Computed values

ωB97X-D3(BJ) run on RuH(PF₃)₄ + H₂ abstraction channel of the gas-phase H + RuH₂(PF₃)₄ reaction finished: charge on Ru in the first product from Hirshfeld population analysis = -0.03 e, d(H–H) of the new bond in the second product = 0.76 angstrom, MBO of the newly formed H–H bond in the second product = 1.00
HSE06 run on monoclinic HfO2 (P21/c), S on O's site next to Ti on Hf's site, charge -2, spin 1, on the O site with 3 Hf at a mean 2.08 Å, about C1 symmetry, nucleus: O with 2 Hf at 1.99 to 2.03 Å and 1 Ti at 2.19 Å, 2.19 Å from the atom with the most spin finished: ¹⁷O Fermi contact term = 2.08 MHz, uniaxial hyperfine constant b of the oxygen-17 nucleus (A∥ = a + 2b) = -0.55 MHz, ¹⁷O C_Q = 1.20 MHz, EFG asymmetry parameter η = 0.62, Voronoi spin population of the atom = 0.034 electrons, s-orbital spin population in the atom's PAW sphere = -0.001 electrons
HSE06 run on aluminum nitride (AlN), Ca_Al-Hᵢ associate, ground-state structure at each charge state q (remark: the pair may not be bound; not checked against measurements) finished: (0/-2) charge transition level above the VBM at -1.5% hydrostatic volume change = 4.189 eV, (0/-2) charge transition level above the VBM at +1.5% hydrostatic volume change = 4.135 eV, CTL (0/-2) referenced to the valence band edge, -2% in-plane biaxial strain on (001) = 4.380 eV, CTL (0/-2) referenced to the valence band edge, +2% in-plane biaxial strain on (001) = 3.925 eV, Fermi level above E_V at which the stable charge state changes between 0 and -2, for the lowest-energy defect orientation at -1% strain under uniaxial stress along [100] = 4.204 eV, Fermi level above E_V at which the stable charge state changes between 0 and -2, for the lowest-energy defect orientation at +1% strain under uniaxial stress along [100] = 4.114 eV
ωB97M-V/SMD//B3LYP-D4 run on the aqueous cleavage of the Si-N bond of SiCl(OH)2-NHSiH3 (a cluster model of nitride with leftover Cl) by F⁻, 3 further explicit waters, etchant at 1 mol/L, associative path (remark: this method missed its lab check; the change with temperature is unreliable; ωB97M-V's Si-N barriers are far below those from measured etch rates) finished: base-10 logarithm of the per-bond Eyring rate in s⁻¹ at 80 °C and an etchant concentration of 1 mol L⁻¹ = 1.0
HSE06 run on monoclinic ZrO2 (P21/c), Cl on O's site next to F on O's site, charge -1, spin 1/2, on the O site with 3 Zr at a mean 2.09 Å and the O site with 3 Zr at a mean 2.09 Å, about C1 symmetry, nucleus: Zr with 7 O at 2.06 to 2.26 Å, 3.19 Å from the atom with the most spin (remark: this charge is never the stable one) finished: Voronoi spin population of the atom = 0.146 electrons, s-orbital spin population in the atom's PAW sphere = 0.010 electrons, p-projected spin magnetization within the atom's PAW sphere = 0.001 electrons, integrated d spin density inside the atomic PAW sphere = 0.101 electrons, f component of the site's PAW-sphere spin magnetisation = 0.001 electrons
HSE06 run on near-interfacial germanium vacancy in a SiO₂/Si₀.₇₅Ge₀.₂₅ heterostructure ((110) orientation, Si₀.₇₅Ge₀.₂₅ strained to match Si), interface 1, 4.8 Å into the Si₀.₇₅Ge₀.₂₅, site coordinated by 1 Ge and 3 Si, Fermi level at the valence-band maximum of Si₀.₇₅Ge₀.₂₅, relative to Ge (remark: one site in one model; the carrier is trapped on other atoms nearby; not checked against measurements) finished: defect formation energy in charge state -1 = 3.94 eV
LAK on r²SCAN geometries run on amorphous In-Zn mixed oxide with a molar In-to-Zn ratio of 1:2, In atom (with a share of the trapped electrons; neighbours O at 2.11, 2.15, 2.26 and 2.31 Å; nearest metal In at 2.86 Å; 4.88 Å from the defect) at interstitial H (charge -1; as a hydroxyl; nearest metals Zn at 2.2 Å, Zn at 2.2 Å, Zn at 2.6 Å, In at 2.7 Å and In at 2.9 Å) (remark: such values missed their lab check, which had only other elements; a learned potential made the glass; it may ionize in a larger cell; metals trap two of the electrons, and in HSE06 such forms are almost never as stable as charge +1; the sign means little, as η is near 1) finished: ¹¹⁵In NMR quadrupolar coupling parameter C_Q = -191 MHz, EFG asymmetry parameter η = 0.94
a mean-field microkinetic model on r²SCAN+rVV10//rev-vdW-DF2 (worse than guessing on published processes) run on thermal ALD of MoSi2 on Si-terminated tetragonal MoSi2(112) from Mo(N(CH3)2)4, then SiH4, then H2, doses: 10 Pa for 2 s then 100 Pa for 10 s then 100 Pa for 10 s, with 5 s purges (remark: this model missed its lab check; growth from the precursor alone may be false; the model has no sink for the precursor's carbon, so any that stays limits growth; unlimited, CVD-like growth from an endless supply of gas, with solid Si3N4 favoured) finished: net Mo deposition per ALD cycle at 300 °C = 13 atoms/nm², net Si deposition per ALD cycle at 300 °C = 25 atoms/nm²
transition-state theory with Eckart tunneling on PW6B95-D3(BJ)//ωB97X-D3(BJ) run on gas-phase abstraction Ru(EtCp)(dmpd) + F → Ru(CH3C(CH2)CHC(CH2)CH2)(EtCp) + HF, dmpd: 2,4-dimethylpentadienyl (remark: not checked against measurements; in ωB97M-V at 300 °C it's limited by collisions, so only an upper bound; overstated, as the saddle lies below the reactants) finished: log10(k_∞/cm³ molecule⁻¹ s⁻¹) at 100 °C = -9.3, log10(k_∞/cm³ molecule⁻¹ s⁻¹) at 200 °C = -9.2, log10(k_∞/cm³ molecule⁻¹ s⁻¹) at 300 °C = -9.2, log10(k_∞/cm³ molecule⁻¹ s⁻¹) at 400 °C = -9.2
HSE06-D3(BJ)//r²SCAN+rVV10 run on otherwise clean GaAs(110), strained by +3.0% in its plane, reaction H* + H* → H2(g) (recombinative desorption) at two bonded surface atoms (Ga-H and As-H), 1.44 nm² cell (remark: not checked against measurements) finished: energy of reaction to the separated products = 0.25 eV, reaction energy to the adsorbed products, before desorption = 0.14 eV, desorption energy of the gaseous product = 0.11 eV
r²SCAN+rVV10 run on Cl-passivated Ge(001)-(2×1), reaction SiH2(g) + Cl* → SiH2Cl* (insertion in a surface bond) at a surface Ge atom, lateral cell area of 2.56 nm² (remark: not checked against measurements; a barrierless path may exist; a lower path may exist; other bonds change too) finished: activation energy from the start of the reaction path = 1.20 eV, reverse barrier = 2.38 eV
PBE0-D3(BJ)//ωB97X-D3(BJ) run on gas-phase proton-transfer reaction Ga(C₂H₅)₂F + HF → Ga(C₂H₅)F₂ + C₂H₆ (remark: the same calculation in ωB97M-V missed its lab check on activation energies) finished: singlet TS enthalpy relative to isolated reactants (T = 298 K) = 17.3 kJ mol⁻¹
r²SCAN with HSE06 band edges run on MgZnO₂ (Pmc2₁, No. 26), point defect S_O, ordered alloy, substitution at a 2a site surrounded by 2 magnesium and 2 zinc atoms, on average 1.98 Å away (remark: such peaks were too low in GaN) finished: PL band maximum ħω_max for radiative capture of a CBM electron in charge state +1 = 2.58 eV
r²SCAN+rVV10 run on fully passivated Si(100)-2×1 with one OH on each dimer atom along one side of the row and one H on each along the other, band of the torsion of OH bonded to Si (one mode per cell) at the reacting site after the step O-H* + Hf(NEtMe)4 → O-Hf(NEtMe)3* + HNEtMe, A_cell = 1.2 nm² (remark: not checked against measurements; the product may have lower forms) finished: absolute IR intensity A per cell (E-field perpendicular to the surface) = 0.3 km/mol
LAK on r²SCAN geometries run on amorphous In-Ga-Zn oxide (In:Ga:Zn = 3:1:2), Zn atom (with a share of the trapped electrons; neighbours O at 1.92, 2.08 and 2.21 Å; nearest metal Ga at 2.47 Å; 2.64 Å from the defect) at interstitial H (charge -1; as a hydroxyl; nearest metals Ga at 2.3 Å, Zn at 2.6 Å, In at 2.7 Å, Ga at 2.8 Å and In at 2.8 Å) (remark: such values missed their lab check; a learned potential made the glass; it may ionize in a larger cell; metals trap two of the electrons, and in HSE06 such forms are almost never as stable as charge +1) finished: ⁶⁷Zn quadrupole coupling C_Q (eQV_zz/h) = 29.1 MHz, EFG asymmetry parameter η = 0.70
HSE06 run on alpha-quartz SiO2 (P3221), N on O's site next to interstitial Na, charge -1, spin 1/2, about C1 symmetry, nucleus: Na with 3 O at 2.25 to 2.27 Å and 1 N at 2.28 Å, part of the defect, 2.8 Å from the atom with the most spin (remark: this charge is never the stable one; the isotropic part lacks core polarization) finished: principal component of the sodium-23 hyperfine interaction closest to zero = 95.3 MHz, ²³Na HFC principal value A_i (middle in magnitude) = 95.4 MHz, largest-magnitude principal value of the ²³Na hyperfine tensor = 119 MHz
optB88-vdW on rev-vdW-DF2 geometries run on bare RuAl(110) surface, ordered monolayer of the thiol C11H24S (R-SH → RS* + ½ H2, R = undecyl) (remark: not checked against measurements; r2SCAN+rVV10's magnetism here may be an artefact; a small difference, which magnifies errors) finished: energy change per molecule added on taking the packing density from 3.19 to 3.99 per nm² (negative if energy is released) = -3.6 eV, energy change per molecule added on taking the packing density from 3.99 to 5.32 per nm² (negative if energy is released) = -2.7 eV
B3LYP-D4/C-PCM run on InF₂(H₂O)–OIn(OH)₂(H₂O) + H2O (aqueous In–O cleavage, In₂O₃ cluster model), +3 explicit H2O, pure H2O, hydrolysis (remark: this method missed its lab check; the metal has fewer neighbors than in many solids, so may react far more easily than its film; the metal may hold too few waters; ωB97M-V's barriers on metals are below measured ones; forms with a further bridge, which can be much lower, were left out) finished: free energy difference at 25 °C between the two points that fix the ωB97M-V barrier (upper minus lower) = 40.5 kJ mol⁻¹
r²SCAN+rVV10 run on hydroxylated α-Al2O3(0001), with 15.3 bridging OH per nm², reaction O-H* + Ta(NtBu)(NEt2)3 → O-Ta(NtBu)(NEt2)2* + HNEt2 (first ligand exchange), 1.37 nm² cell (remark: this method missed its lab check on barriers) finished: activation energy with respect to the adsorbed reactant = 1.04 eV, transition-state energy relative to the separated reactants = -0.22 eV, reverse barrier height with respect to an intermediate = 0.24 eV
LDA run on wurtzite GaN with Ca on 12.5% of the cation sites and Ge on 12.5% of the cation sites, stress-free, one quasi-random Ga36Ca6Ge6N48 cell (remark: not checked against measurements) finished: v_L along c at constant D = 7.48 km s⁻¹
r²SCAN run on BAs (F-43m) with 6.25% of the B atoms replaced by Cd (2.3×10²¹ cm⁻³), periodic dopants in charge state q = 0, undoped lattice parameters from r2SCAN, w/o SOC (remark: not checked against measurements) finished: doping-induced valence band edge shift (aligned at the host cores) = 0.549 eV, spectral weight P_Km(k) of the valence band edge state = 68 %, Cd character of the VBM = 10 %, E_C(doped) − E_C(undoped) with the host cores aligned = 0.159 eV, fraction of spectral weight preserved at the conduction band edge = 90 %, Cd-projected weight of the conduction-band edge = 4.3 %
harmonic transition-state theory on r²SCAN+rVV10//rev-vdW-DF2 run on ligand release Al(N(CH₃)₂)Cl* → AlCl* + N(CH₃)₂* on the Al-terminated D023 ZrAl₃(110) slab (remark: the same calculation in rev-vdW-DF2 missed its lab check on barriers) finished: 200 °C forward rate constant, log10(k/s⁻¹) = 3.4, 300 °C forward rate constant, log10(k/s⁻¹) = 5.1, 400 °C forward rate constant, log10(k/s⁻¹) = 6.4, 300 °C reverse rate constant per site at unit coverages, log10(k/s⁻¹) = 5.7
rev-vdW-DF2 run on cyclo[CCHCHCHCH] adsorbed on Mo/N-terminated β-Mo2N(001) finished: total net Bader charge summed over the adsorbate atoms = -0.97 e, work function shift on adsorption at 1 adsorbate per 1.08 nm² = -0.17 eV, highest adsorbate normal-mode frequency (harmonic approximation) = 3114 1/cm
r²SCAN run on amorphous In-Ga oxide (In:Ga = 2:1), O atom (neighbours In at 2.03 Å (which has 5 O), Ga at 2.08 Å (5 O), In at 2.26 Å (6 O), In at 2.33 Å (6 O); 2.65 Å from the defect) at an O vacancy holding one H (charge -1; as H on metal; the missing O was bonded to 2 In and 1 Ga; nearest metals Ga at 1.8 Å, In at 2.0 Å, In at 2.4 Å, In at 3.4 Å and In at 3.5 Å) (remark: not checked against measurements; a learned potential made the glass; it may ionize in a larger cell; metals trap two of the electrons, and in HSE06 such forms are almost never as stable as charge +1; includes a lasting rearrangement of the glass; without the cell's charged background, about 0.2 eV higher per unit of positive charge; with the core hole its sign may differ) finished: initial-state ΔBE(O 1s) vs. the O mean in the defect-free film = -0.24 eV, ΔE_B(O 1s, initial state) with respect to the same site in the defect-free cell = 0.51 eV
HISS run on wurtzite GaN (P63mc), S on N's site next to a vacancy of N, net spin 0 μB at charge +2 and 1 μB at charge +1 (remark: the pair isn't bound at some charges; this method missed its lab check) finished: (2+/+) thermodynamic transition level above the valence band edge = 2.88 eV, (2+/+) thermodynamic transition level below the conduction band edge = 1.18 eV
HSE06 run on In on P's site near the interface of Al2O3 on In-terminated InP(001), 1.1 Å into the InP from interface 2, the lower cation-terminated (001) face of InP against Al2O3, at a site bonded to 4 In (remark: one site in one model; a metastable level; includes a wider rearrangement of the stack; this method missed its lab check) finished: (+3/+2) charge transition level above the a-Al₂O₃ VBM = 1.40 eV, E_CBM(a-Al₂O₃) − ε(+3/+2) = 4.04 eV, defect transition level (+2/+1) above E_V of InP = 1.03 eV, (+2/+1) charge transition level below the CBM of InP = 0.29 eV, (+2/+1) charge transition level above the a-Al₂O₃ VBM = 2.34 eV, E_CBM(a-Al₂O₃) − ε(+2/+1) = 3.10 eV
RPBE on r²SCAN geometries run on IrSi (Pnma), Ag on Si's site (remark: not checked against measurements) finished: solution energy of Ag relative to bulk Ag and bulk Si = 3.42 eV
harmonic transition-state theory on RPBE//rev-vdW-DF2 run on scission of surface-bound SiFCH₃ into surface-bound CH₃ and SiF on the Co/Si termination of CoSi₂(110) finished: 200 °C forward rate constant, log10(k/s⁻¹) = 2.1, 300 °C forward rate constant, log10(k/s⁻¹) = 3.9, 400 °C forward rate constant, log10(k/s⁻¹) = 5.1, 300 °C reverse rate constant per site at unit coverages, log10(k/s⁻¹) = 3.2
rev-vdW-DF2//r²SCAN+rVV10 run on bulk InF₃ crystal (R-3c), etch reaction InF3(s) + 3 CF3COOH(g) → In(CF3COO)3(g) + 3 HF(g) (remark: only r2SCAN+rVV10 has a lab check's verdict) finished: ΔE_rxn per atom removed (overall reaction) = 1.78 eV
rev-vdW-DF2 with spin-orbit coupling run on a bilayer of SnSSe (Se-Sn-S from the bottom) on GaSe in AbbA BaC stacking, sites lettered from the bottom, anions in capitals, strained to a common lattice (remark: not checked against measurements) finished: E_VBM − E_vac (top-side vacuum, k at 0.21 of Γ→K) = -6.281 eV, layer 1 contribution to the VBM (layers counted from the bottom) = 82 %, layer 2 contribution to the VBM (layers counted from the bottom) = 18 %, CB edge position (M point) vs. top vacuum level = -5.703 eV, layer 1 character of the conduction-band minimum (bottom layer = 1) = 4 %, layer 2 character of the conduction-band minimum (bottom layer = 1) = 96 %
DD-PBE0 on HSE06 geometries run on beta-gallium oxide (C2/m, No. 12), Fe_Ga-Si_Ga associate, charge +1, spin 5/2, on the Ga site with 4 O at a mean 1.84 Å and the Ga site with 6 O at a mean 2.00 Å, about Cs symmetry, nucleus: O with 3 Ga at 1.87 to 2.09 Å and 1 Fe at 2.12 Å, 2.12 Å from the atom with the most spin, mean of 2 alike finished: ¹⁷O Fermi contact term = -9.45 MHz, uniaxial hyperfine constant b of the oxygen-17 nucleus (A∥ = a + 2b) = -2.52 MHz, ¹⁷O C_Q = -2.54 MHz, Voronoi spin population of the atom = 0.071 electrons
ωB97M-V/SMD//B3LYP-D4 run on acid hydrolysis of the Ge–N bond by aqueous H₃O⁺ in the GeF₃-NH₂ cluster model of an oxidized germanium nitride surface, associative attack at 1 molar etchant, with 3 more water molecules included explicitly (remark: this method missed its lab check) finished: Gibbs free energy of activation ΔG‡ at 25 °C for the greatest climb from the reactants or any previously reached minimum = 101.1 kJ mol⁻¹, base-10 logarithm of the per-bond Eyring rate in s⁻¹ at 25 °C and an etchant concentration of 1 mol L⁻¹ = -4.9